{"compound": "Cs2TeCl4I2", "space_group": "No. 139", "system": "neutral I_Te, 36-atom cell", "method": "DFT (LDA)", "cell spin magnetic moment [Bohr magnetons]": 0.994, "largest on-site spin moment [Bohr magnetons]": 0.337}
{"compound": "ZnCrAlS4", "space_group": "No. 74", "system": "neutral Al_Zn, 28-atom cell", "method": "DFT (r2SCAN)", "remark": "doubtful: the moment doesn't fit the electron count, so bands are partly filled on this k-mesh", "cell spin magnetic moment [Bohr magnetons]": 12.89, "largest on-site spin moment [Bohr magnetons]": 3.050}